{"formula": "In3Ga3Sb2As4", "sg": "Cm", "xc": "GGA-PBEsol", "speed of sound (shear waves, polycrystal) [km/s]": 2.273, "Debye temperature from elastic constants [K]": 250.5}
{"formula": "ordered Cr2Al0.5In0.5B2", "sg": "C2/m", "xc": "SevenNet-l3i5 (machine-learned potential)", "speed of sound (shear waves, polycrystal) [km/s]": 3.702, "Debye temperature from elastic constants [K]": 565.2}
{"formula": "GeAl2O4", "sg": "Ama2", "xc": "GGA-PBEsol", "speed of sound (shear waves, polycrystal) [km/s]": 3.039, "Debye temperature from elastic constants [K]": 419.9}
{"formula": "Y3ScP4", "sg": "Pm-3m", "xc": "r²SCAN", "speed of sound (shear waves, polycrystal) [km/s]": 3.975, "Debye temperature from elastic constants [K]": 467.0}
{"formula": "CsRb2Ir3S6", "sg": "Cm", "xc": "PET-MAD-S 1.6 (machine-learned potential)", "speed of sound (shear waves, polycrystal) [km/s]": 2.342, "Debye temperature from elastic constants [K]": 278.3}
{"formula": "Al2B3P5", "sg": "Imm2", "xc": "r²SCAN", "speed of sound (shear waves, polycrystal) [km/s]": 5.945, "Debye temperature from elastic constants [K]": 795.5}
{"formula": "SnGe2SiO8", "sg": "P2/m", "xc": "GGA-PBEsol", "speed of sound (shear waves, polycrystal) [km/s]": 4.618, "Debye temperature from elastic constants [K]": 717.8}
{"formula": "TaNb2V3Mn6", "sg": "Cmmm", "xc": "MACE-MPA-0 (machine-learned potential)", "speed of sound (shear waves, polycrystal) [km/s]": 2.985, "Debye temperature from elastic constants [K]": 423.1}